Simulation summary

compound & case & method & remark & result \\
\hline
amorphous In-Ga oxide (In:Ga = 2:1) & In atom (bonded to 6 O; 3.44 Å from the defect) at an O vacancy holding one H (charge -1; as H on metal; the missing O was bonded to 1 In and 2 Ga; nearest metals In at 1.5 Å, Ga at 2.1 Å, Ga at 2.1 Å, In at 3.2 Å and Ga at 3.4 Å) & LAK on r2SCAN geometries & such values missed their lab check, which had only other elements; a learned potential made the glass; the structure isn't a minimum in HSE06; it may ionize in a larger cell; metals trap two of the electrons, and in HSE06 such forms are almost never as stable as charge +1 & QCC C_Q for In-115 207 MHz \\
amorphous oxide with a metal composition of In:Ga:Zn = 3:2:1 & In atom (bonded to 6 O; 3.67 Å from the defect) at an O vacancy with one H 2.3 Å away (charge -1; as H on metal; the missing O was bonded to 2 In and 2 Ga; the metals nearest to the vacant site are In at 1.8 Å, Ga at 2.2 Å, In at 2.4 Å, Ga at 2.4 Å and In at 2.8 Å) & r2SCAN & such values missed their lab check, which had only other elements; a learned potential made the glass; metals trap two of the electrons, and in HSE06 such forms are almost never as stable as charge +1 & QCC C_Q for In-115 120 MHz; η_Q 0.56 \\
amorphous In-Zn mixed oxide with a molar In-to-Zn ratio of 1:3 & In atom (bonded to 4 O and 1 H; to 5 O without the defect; 2.09 Å from the defect) at an O vacancy holding one H (charge +1; as H on metal; the missing O was bonded to 3 In and 1 Zn; nearest metals In at 2.0 Å, In at 2.3 Å, Zn at 2.6 Å, In at 2.7 Å and In at 3.6 Å) & HSE06 on r2SCAN geometries & such values missed their lab check, which had only other elements; a learned potential made the glass & QCC C_Q for In-115 396 MHz \\
amorphous oxide with a metal composition of In:Ga:Zn = 1:3:6 & In atom (bonded to 5 O; 2.79 Å from the defect) at interstitial H (charge -1; as H on metal; nearest metals Zn at 1.7 Å, Ga at 1.9 Å, Ga at 2.8 Å, In at 2.8 Å and Zn at 2.9 Å) & LAK on r2SCAN geometries & such values missed their lab check, which had only other elements; a learned potential made the glass; usually not the lowest form at this charge & QCC C_Q for In-115 -98 MHz \\
amorphous In-Zn oxide (In:Zn = 5:1) & In atom (bonded to 5 O at 2.04 to 2.41 Å), defect-free, quenched sample 7 & HSE06 on r2SCAN geometries & such values missed their lab check, which had only other elements; a learned potential made the glass & QCC C_Q for In-115 162 MHz \\
amorphous In-Ga mixed oxide with a molar In-to-Ga ratio of 1:1 & In atom (bonded to 6 O; to 5 O without the defect; 2.85 Å from the defect) at an O vacancy (charge +2; the missing O was bonded to 1 In and 2 Ga; nearest metals In at 2.2 Å, Ga at 2.4 Å, Ga at 2.8 Å, In at 2.9 Å and In at 3.4 Å) & LAK on r2SCAN geometries & such values missed their lab check, which had only other elements; a learned potential made the glass; includes a lasting rearrangement of the glass & QCC C_Q for In-115 288 MHz \\
amorphous In-Zn mixed oxide with a molar In-to-Zn ratio of 1:1 & In atom (bonded to 5 O; 3.05 Å from the defect) at an O vacancy (charge 0; the missing O was bonded to 3 In and 1 Zn; nearest metals Zn at 1.6 Å, In at 2.0 Å, In at 2.0 Å, In at 2.9 Å and In at 3.1 Å) & HSE06 on r2SCAN geometries & such values missed their lab check, which had only other elements; a learned potential made the glass & QCC C_Q for In-115 -94 MHz \\
amorphous oxide with a metal composition of In:Ga:Zn = 2:1:1 & In atom (bonded to 5 O; 3.57 Å from the defect) at an O vacancy with one H 2.6 Å away (charge -1; as H on metal; the missing O was bonded to 1 In, 1 Ga and 2 Zn; the metals nearest to the vacant site are Ga at 1.6 Å, In at 1.7 Å, Zn at 2.2 Å, Zn at 2.3 Å and Zn at 3.6 Å) & r2SCAN & such values missed their lab check, which had only other elements; a learned potential made the glass; metals trap two of the electrons, and in HSE06 such forms are almost never as stable as charge +1; the sign means little, as η is near 1 & QCC C_Q for In-115 -281 MHz; η_Q 0.99 \\
amorphous In-Ga-Zn oxide (In:Ga:Zn = 2:1:3) & In atom (bonded to 5 O; to 6 O without the defect; 2.36 Å from the defect) at an O vacancy holding one H (charge -1; as H on metal; the missing O was bonded to 2 In and 2 Zn; nearest metals Zn at 1.8 Å, Zn at 1.9 Å, In at 2.4 Å, In at 3.1 Å and Zn at 3.5 Å) & r2SCAN & such values missed their lab check, which had only other elements; a learned potential made the glass; the structure isn't a minimum in HSE06; it may ionize in a larger cell; metals trap two of the electrons, and in HSE06 such forms are almost never as stable as charge +1; the sign means little, as η is near 1 & QCC C_Q for In-115 199 MHz; η_Q 1 \\
amorphous In-Ga oxide (In:Ga = 1:5) & In atom (with a share of the trapped electrons; neighbours O at 2.14, 2.31, 2.38, 2.38 and 2.39 Å; nearest metal Ga at 2.66 Å; 1.99 Å from the defect) at an O vacancy (charge 0; the missing O was bonded to 1 In and 2 Ga; nearest metals Ga at 1.4 Å, In at 2.0 Å, Ga at 2.7 Å, Ga at 2.9 Å and Ga at 3.3 Å) & HSE06 on r2SCAN geometries & such values missed their lab check, which had only other elements; a learned potential made the glass & QCC C_Q for In-115 -419 MHz; η_Q 0.19 \\
amorphous oxide with a metal composition of In:Ga:Zn = 3:1:1 & In atom (bonded to 6 O; to 5 O without the defect; 3.71 Å from the defect) at an O vacancy holding one H (charge -1; as H on metal; the missing O was bonded to 2 In and 2 Zn; nearest metals Zn at 1.7 Å, In at 1.9 Å, Zn at 2.2 Å, In at 2.4 Å and Zn at 3.3 Å) & LAK on r2SCAN geometries & such values missed their lab check, which had only other elements; a learned potential made the glass; it may ionize in a larger cell; metals trap two of the electrons, and in HSE06 such forms are almost never as stable as charge +1 & QCC C_Q for In-115 311 MHz \\
amorphous InGaZnO4 quenched at 3 K/ps & In atom (with a share of the trapped electrons; neighbours O at 2.06, 2.21, 2.41 and 2.42 Å; nearest metal In at 2.85 Å; 2.13 Å from the defect) at an O vacancy with one H 2.1 Å away (charge -1; as H on metal; the missing O was bonded to 2 In, 1 Ga and 1 Zn; the metals nearest to the vacant site are In at 1.3 Å, In at 2.1 Å, Ga at 2.3 Å, Zn at 2.7 Å and Ga at 3.4 Å) & LAK on r2SCAN geometries & such values missed their lab check, which had only other elements; a learned potential made the glass; metals trap two of the electrons, and in HSE06 such forms are almost never as stable as charge +1; the sign means little, as η is near 1 & QCC C_Q for In-115 -366 MHz; η_Q 0.95 \\
amorphous oxide with a metal composition of In:Ga:Zn = 10:1:1 & In atom (bonded to 6 O; 3.55 Å from the defect) at interstitial H (charge -1; as H on metal; nearest metals Ga at 1.6 Å, In at 2.9 Å, In at 3.1 Å, Zn at 3.2 Å and In at 3.3 Å) & r2SCAN & such values missed their lab check, which had only other elements; a learned potential made the glass; the structure isn't a minimum in HSE06; usually not the lowest form at this charge & QCC C_Q for In-115 -181 MHz; η_Q 0.25 \\
amorphous In-Zn mixed oxide with a molar In-to-Zn ratio of 1:5 & In atom (bonded to 5 O; 2.98 Å from the defect) at an O vacancy (charge 0; the missing O was bonded to 4 Zn; nearest metals Zn at 1.6 Å, Zn at 1.7 Å, Zn at 1.8 Å, Zn at 2.5 Å and In at 3.0 Å) & HSE06 on r2SCAN geometries & such values missed their lab check, which had only other elements; a learned potential made the glass; it may ionize in a larger cell & QCC C_Q for In-115 -276 MHz \\
amorphous oxide with a metal composition of In:Ga:Zn = 2:1:2 & In atom (with a share of the trapped electrons; neighbours O at 2.09, 2.16 and 2.19 Å; nearest metal Zn at 2.71 Å; 2.82 Å from the defect) at an O vacancy holding one H (charge -1; as H on metal; the missing O was bonded to 1 Ga and 3 Zn; nearest metals Zn at 1.7 Å, Ga at 2.1 Å, Zn at 2.5 Å, Zn at 2.8 Å and In at 2.8 Å) & HSE06 on r2SCAN geometries & such values missed their lab check, which had only other elements; a learned potential made the glass; it may ionize in a larger cell; metals trap two of the electrons, and in HSE06 such forms are almost never as stable as charge +1 & QCC C_Q for In-115 299 MHz; η_Q 0.03 \\
amorphous oxide with a metal composition of In:Ga:Zn = 4:1:1 & In atom (bonded to 6 O at 2.05 to 2.46 Å), defect-free, quenched sample 6 & r2SCAN & such values missed their lab check, which had only other elements; a learned potential made the glass & QCC C_Q for In-115 218 MHz; η_Q 0.79 \\